Computed values

crystal & symmetry & functional & result \\
\hline
Ce2Cu2O2TeSe & P4mm & r2SCAN meta-GGA & opposite-spin valence band edge below the VBM 0.75 eV; energy separation between the spin-up and spin-down conduction band minima 0.48 eV \\
cobalt(III) phosphate & Pca2₁, orthorhombic & r²SCAN+U & electron effective mass mn* (density of states) 8.2 m0; NC (300 K) 5.9e+20 cm^-3; gap to the next-higher conduction band in the same spin channel 0.00 eV; spin splitting between the conduction band edges 0.04 eV; hole effective mass mh* 14 m0; density-of-states mass md* for holes 10 m0 \\
Th2AmO6 & P-3m1 & r2SCAN meta-GGA & atomic volume 14.1 Å³ per atom \\
MgGa₂TeO₆ & C2/c, monoclinic & r2SCAN meta-GGA & theoretical direct band gap with SOC 3.44 eV \\
V₄O₉ & Cmmm, orthorhombic & r²SCAN+U & ΔHf -2.30 eV/atom \\
CaBi₂O₄ & Imma, orthorhombic & r2SCAN meta-GGA & average Bader charge of Ca 1.58 e; average Bader charge of Bi 1.85 e; average Bader charge of O -1.32 e \\
NiPd3Cu4 & P4/mmm & r2SCAN meta-GGA & reflectivity (450 nm) 58 %; reflectivity (550 nm) 62 %; reflectivity (633 nm) 65 %; reflectivity (650 nm) 66 % \\
C12H15Cl2CoN4O & P-1 & HSE06 hybrid DFT & theoretical min. direct gap 4.06 eV; theoretical band gap with SOC 4.03 eV \\
Mg3CoCl8 & R-3m & r²SCAN+U+rVV10 shifted to the HSE06 gap & direct absorption edge (α = 1 μm⁻¹) 5.06 eV; theoretical onset–gap separation (E_onset − E_gap) 0.65 eV; direct absorption edge (α = 10 μm⁻¹) 5.93 eV; absorption coefficient at 589 nm from direct transitions 0.00 per μm; ideal solar cell efficiency for a 0.5 μm thick absorber with direct absorption only 0.0 % \\
lithium manganate(V) & Pmn2₁, orthorhombic & r²SCAN+U & c-axis hole mass mh,c 3.7 m0; hole mass along the a-axis 7.9 m0; hole effective mass along the b axis 12 m0 \\
La₃Ni₉Si₂ & Immm, orthorhombic & r2SCAN meta-GGA & density of states at the Fermi level 0.63 per eV per atom \\
C₉H₃BCl₄F₂N₂ & P1̄, triclinic & r²SCAN+rVV10 shifted to the HSE06 gap & refractive index for 589 nm light polarised at an angle of 64° to the a-axis 1.58; n(589 nm) at 25° from the b axis 2.12; index of refraction at 589 nm for light polarized 44° from the c-axis 4.58 \\